compound  space group  functional  theoretical bandgap energy [eV]
Ga₂TaSbO₈  #65  HSE06  3.46